| crystal | symmetry | system | functional | remark | result |
|---|---|---|---|---|---|
| L12 Co3Ti | No. 221 | - | PBE | - | magnetic moment per atom 0.67 Bohr magnetons per atom |
| BaCCo2N | No. 69 | (001) plane strained biaxially by +1.5% | MACE-MPA-0 (machine-learned potential) | - | volume 17.4 Å^3/atom |
| body-centered tetragonal zinc oxide | - | - | r²SCAN | - | lowest Γ-point phonon frequency excluding acoustic modes (imaginary reported as negative) 66.38 cm-1 |
| SSeZr | - | nanosheet | HSE06@PBE | - | electron affinity χ 4.64 eV |
| sodium tetrathiotantalate | No. 217 | - | HSE06@PBE | - | computed minimum direct band gap 3.279 eV |
| PbSe8Ta2Ti | No. 8 | (001) plane strained biaxially by +2.4% | PBEsol | - | strain energy E_s 9.013 meV atom⁻¹; average in-plane stress (σ_xx + σ_yy)/2 (tensile > 0) 2.283 GPa |
| BaTe3Ti | No. 194 | - | rSCAN | - | electronic density of states near the Fermi level (within about 0.2 eV) 0.397 states/eV per atom |
| FeGa3 | P42/mnm | +3% biaxial strain in the (001) plane, other dimensions held | PBE | - | m_e* 1.49 m₀ |
| MoNb2Se8W | No. 25 | -0.75% uniaxial deformation along [001] | PBE+D3(BJ) | doubtful: the average over energy may be far from the value at the Fermi level itself, and can even change the other way | electronic density of states near the Fermi level (within about 0.4 eV) 0.478 states/eV per atom |
| Ca2RhO4 | Cmce | - | MACE-MPA-0 (machine-learned potential) | without LO-TO splitting | highest phonon wavenumber at q = 0 (without LO–TO splitting) 602 cm-1 |
| Cs2F3I3Pt | No. 42 | - | r²SCAN | - | ΔE_f -1.67 eV atom⁻¹ |
| Al5InN5P | No. 156 | - | PBE | - | electronic density of states near the Fermi level (within about 0.4 eV) 0.102 states/eV per atom |
| GeNiPtSi | No. 31 | - | LDA | - | volume 13.9 Å^3/atom |
| RuCoNiSi6 | P3m1 | +1.5% biaxial strain in the (0001) plane, other dimensions held | r2SCAN+rVV10 | - | computed bandgap 0.00 eV |
| PZT 50/50 | No. 99 | - | PBE | doubtful: it includes the strain energy of another functional's geometry | ΔE (vs. Amm2 phase) -14.18 meV atom⁻¹ |
| AlGa2N3 | No. 156 | P3m1 configuration, 33% heteroatomic pairs | r2SCAN+D3(BJ) | doubtful: it includes the strain energy of another functional's geometry | total energy with respect to the P3m1 configuration with 17% unlike-atom pairs 0.536 meV atom⁻¹ |